Computed values

r2SCAN ΔSCF on r2SCAN+rVV10 geometries run on HfO2(-111) (monoclinic, hydroxylated, 2.3 terminal OH nm⁻² + 2.3 bridging OH nm⁻²), surface Hf atom (bonded to 6 O; 2.1 Å below the adsorbate-free surface's top heavy atom) beside reacted Ta(NtBu)(NEt2)3 (turned into C16H40N4Ta (with H from the slab, on O)), coverage 0.57 × 10¹⁴ cm⁻² (remark: its lab check passed, but had no case like this; other products may be lower; less sure, as electrons probably drifted into a level that the hole pulls down; less sure for a transition metal in a compound) finished: Hf 4f7/2 core-level shift with respect to the substrate line = 0.11 eV, relaxation contribution to the Hf 4f7/2 chemical shift with respect to the substrate peak = -0.04 eV